First-principles data

DFT (PBE) predicts that Li2TaNbO6 (R-3) (+1% biaxial strain in the (0001) plane) has a reciprocal of the direction-averaged inverse hole effective mass of 1.892 m_e, an energy relative to the unstrained structure of 1.346 meV/atom and a mean in-plane stress (negative in compression) of 2.367 GPa.

DFT (PBE) gives BaSrTi2O6 (P4/mmm) (+1% uniaxial strain along [110]) (remark: doubtful) a reciprocal of the direction-averaged inverse hole effective mass of 1.193 m_e.

r2SCAN meta-GGA predicts that Cd2SeS (Pmn21) (+1.5% equibiaxial strain in (001), other strain components zero) (remark: doubtful) has a reciprocal of the direction-averaged inverse hole effective mass of 0.305 m_e.

DFT (PBE) predicts that high quartz (SiO2) (remark: doubtful) has a reciprocal of the direction-averaged inverse hole effective mass of 3.021 m_e.

r2SCAN meta-GGA predicts that AgLiCl2 (Pmn21) (remark: doubtful) has a reciprocal of the direction-averaged inverse hole effective mass of 1.992 m_e.

PW91 gives TaScO4 (Cmc21) (remark: doubtful) a reciprocal of the direction-averaged inverse hole effective mass of 1.436 m_e.

PBE+D3(BJ) predicts that Zn2AsBr (P2) (ε_biax = +1.6% in the (001) plane) has a reciprocal of the direction-averaged inverse hole effective mass of 0.195 m_e, an energy relative to the unstrained structure of 2.005 meV/atom and a mean in-plane stress (negative in compression) of 0.999 GPa.

PBE+D3(BJ) gives SnTiS4 (P3m1) (-2.25% uniaxial deformation along [11-20]) (remark: doubtful: the gap is so narrow that the bands may be inverted) a reciprocal of the direction-averaged inverse hole effective mass of 0.213 m_e.

DFT (PBE) gives Ga2Al2SnO8 (C2/m) a reciprocal of the direction-averaged inverse hole effective mass of 2.933 m_e.

DFT (PBEsol) predicts that InAl4N5 (R-3m) (-1.5% biaxial strain in the (0001) plane) has a reciprocal of the direction-averaged inverse hole effective mass of 0.650 m_e, an energy relative to the unstrained structure of 8.485 meV/atom and a mean in-plane stress (negative in compression) of -9.967 GPa.

DFT-LDA predicts that GeTi3O8 (R3m) (ε_biax = +1.2% in the (0001) plane) (remark: doubtful) has a reciprocal of the direction-averaged inverse hole effective mass of 1.429 m_e.

r2SCAN+SOC predicts that wurtzite MgTe has a reciprocal of the direction-averaged inverse hole effective mass of 0.447 m_e.

DFT (PBE) gives Pb6SeS5 (C2/m) (remark: doubtful) a reciprocal of the direction-averaged inverse hole effective mass of 0.145 m_e.

WC gives MgSiAs2 (Pna21) a reciprocal of the direction-averaged inverse hole effective mass of 0.259 m_e.

DFT (PBE) predicts that PbCO3 (Pnma) has a reciprocal of the direction-averaged inverse hole effective mass of 1.050 m_e.

rVV10 gives Ge2SSe (P1) a reciprocal of the direction-averaged inverse hole effective mass of 0.509 m_e, a G_Hill of 16.31 GPa, a Young's modulus (Voigt–Reuss–Hill average) of 41.22 GPa, a maximum zone-centre phonon frequency ω_max of the modelled cell of 280.0 cm-1, a relative energy E_rel (reference: Pm ordering) of 0.010 meV/atom and a ν (Hill average) of 0.264.

DFT-LDA predicts that AsFeO3 (R3m) has a reciprocal of the direction-averaged inverse hole effective mass of 1.505 m_e and a largest single-site spin moment (m_max) of 3.910 μ_B.

DFT (PBE) gives MoHfNa2O6 (R3) (remark: doubtful) a reciprocal of the direction-averaged inverse hole effective mass of 3.202 m_e.

DFT (PBE) gives YLaMgO4 (I4mm) (remark: doubtful) a reciprocal of the direction-averaged inverse hole effective mass of 1.589 m_e.

DFT (PBEsol) gives ZrO2 (Pbcn) a reciprocal of the direction-averaged inverse hole effective mass of 2.748 m_e.

optB86b-vdW predicts that SnSiO4 (P21) (remark: doubtful) has a reciprocal of the direction-averaged inverse hole effective mass of 4.629 m_e.

DFT (PBE) predicts that Si2GeO6 (C222) (remark: doubtful) has a reciprocal of the direction-averaged inverse hole effective mass of 2.848 m_e.

GLLB-SC predicts that Cs2TeSe2 (Cmc21) (+0.8% uniaxial deformation along [010]) (remark: doubtful) has a reciprocal of the direction-averaged inverse hole effective mass of 2.256 m_e.

DFT (PBE) gives Cs2NaBiI6 (Fm-3m) (-0.75% biaxial strain in the (111) plane) (remark: doubtful) a reciprocal of the direction-averaged inverse hole effective mass of 1.048 m_e.

r2SCAN meta-GGA gives calcite (CaCO3) (shear strain of +2.25% between the [1-100] and [0001] directions) (remark: doubtful) a reciprocal of the direction-averaged inverse hole effective mass of 2.626 m_e.

DFT (PBEsol) gives BiZrBaNaO6 (F-43m) (remark: doubtful) a reciprocal of the direction-averaged inverse hole effective mass of 1.440 m_e.

WC predicts that vacancy-ordered double perovskite Cs2PtCl6 (Fm-3m) (-0.5% uniaxial strain along [111]) has a reciprocal of the direction-averaged inverse hole effective mass of 3.328 m_e.

revTPSS gives GeSiO4 (P321) (remark: doubtful) a reciprocal of the direction-averaged inverse hole effective mass of 2.149 m_e.

In the lab, Mg2Ge (Fm-3m) shows a hole mass of 0.31 m_e. DFT-LDA gives antifluorite Mg2Ge (Fm-3m) a reciprocal of the direction-averaged inverse hole effective mass of 0.163 m_e.

DFT-LDA gives Cd2PbS2Se (P3m1) a reciprocal of the direction-averaged inverse hole effective mass of 0.591 m_e.

WC gives W2Mo2S7Se (Pm) (-3% uniaxial strain along [010]) a reciprocal of the direction-averaged inverse hole effective mass of 0.766 m_e.

PBE+D3(BJ) predicts that Sn2PbSrO6 (Pmm2) (remark: doubtful) has a reciprocal of the direction-averaged inverse hole effective mass of 1.700 m_e.